Simulation summary

According to optB86b-vdW, orthorhombic SnS [Pnma] (+2% axial strain along [001] at fixed cross-section) has a computed band-gap energy of 1.10 eV. As measured, unstrained SnS (orthorhombic, Pnma) has a band gap of 1.08 eV. According to hybrid DFT (HSE06), GaNbO4 [C2/m] (biaxially strained by -1.5% in the (001) plane) has a computed band-gap energy of 5.16 eV. At the hybrid DFT (HSE06) level, ordered Sc0.4Ga0.6N [Imm2] (lattice parameters set to Sc2Al3N5 values) shows a computed band-gap energy of 3.65 eV. At the evGW@r2SCAN level, BaMg2Se2S [Imm2] shows a computed band-gap energy of 3.40 eV. At the HISS level, LaFe2SbAs [Cmcm] (remark: doubtful: the cell isn't fully relaxed) shows a computed band-gap energy of 0.00 eV. According to hybrid DFT (HSE06), MgCd3Zn3Se7 [R3m] has a computed band-gap energy of 1.86 eV. According to GAM, SrV2O6 [C2/m] has a computed band-gap energy of 2.62 eV. According to DFT (PBEsol), SrHfNb2O8 [C2/m] has a computed band-gap energy of 4.04 eV. According to PBEsol+D3, BaPbF6 [R-3] has a computed band-gap energy of 3.25 eV. At the mBEEF level, Y2IrSi [Amm2] (+1% uniaxial strain along [001]) shows a computed band-gap energy of 0.00 eV. According to hybrid DFT (HSE06), V2MoRh [Fm-3m] has a computed band-gap energy of 0.00 eV. At the hybrid DFT (HSE06) level, Cs2NaIrF6 [Fm-3m] shows a computed band-gap energy of 4.43 eV. According to PBEsol+SOC, Cr2MoFe [Fm-3m] (remark: not the ground state) has a computed band-gap energy of 0.00 eV. At the DFT (r2SCAN) level, Li5NI2 [Immm] shows a computed band-gap energy of 2.84 eV. At the hybrid DFT (HSE06) level, CoCN2 [R-3m] (remark: doubtful: a missing or small moment may come from starting with too little spin, or none) shows a computed band-gap energy of 0.00 eV. According to DFT (PBEsol), Rb2MgI4 [I4/mmm] has a computed band-gap energy of 2.64 eV. According to hybrid DFT (HSE06), P2Se5 [Fdd2] has a computed band-gap energy of 2.76 eV. According to TM, Li3NbS3Te [R3m] (biaxially strained by -1% in the (0001) plane) (remark: doubtful: the cell isn't fully relaxed) has a computed band-gap energy of 2.30 eV. At the DFT (r2SCAN) level, In2BiSbSe4 [P2/m] (-0.8% biaxial strain in the (001) plane) shows a computed band-gap energy of 0.00 eV. According to mBEEF, Mg6SiAl [P4/mmm] has a computed band-gap energy of 0.00 eV. At the SCAN level, Sc4Au6LiCu [I4mm] shows a computed band-gap energy of 0.00 eV. According to hybrid DFT (HSE06), Y2RuP [Amm2] has a computed band-gap energy of 0.00 eV. According to DFT (r2SCAN), ordered Rb0.5K0.5LiS [P4mm] has a computed band-gap energy of 3.53 eV. According to SCAN, Be2CuAlTe4 [I-42m] has a computed band-gap energy of 1.82 eV. According to DFT (PBEsol), ordered Ba0.8Ca0.2Te [I4/mmm] (biaxially strained by +0.8% in the (110) plane) has a computed band-gap energy of 1.39 eV. According to DFT (LDA), GeSi2 [I41/amd] (biaxially strained by +0.8% in the (001) plane) has a computed band-gap energy of 0.26 eV. According to HSEsol, CdZn2Se3 [P31m] has a computed band-gap energy of 1.84 eV. At the r2SCAN+SOC level, Fr2TlGaCl6 [Fm-3m] (on the lattice of Fr2TlInCl6) shows a computed band-gap energy of 3.09 eV. At the r2SCAN+SOC level, TaMo6 [R-3m] (+2% biaxial strain in the (0001) plane, other dimensions held) shows a computed band-gap energy of 0.00 eV. According to HSE06+D3(BJ), Sb2Se2Te [R3m] (uniaxial strain ε = -1.2% along [1-100]) has a computed band-gap energy of 0.42 eV. At the hybrid DFT (HSE06) level, AgAuSn [I4mm] shows a computed band-gap energy of 0.00 eV. At the DFT (LDA) level, CuPt-ordered GaAs0.5Sb0.5 [R3m] (biaxially strained by +3% in the (0001) plane) shows a computed band-gap energy of 0.00 eV. Experiment gives unstrained GaAs0.5Sb0.5 (alloy, F-43m) a band gap of 0.81 eV.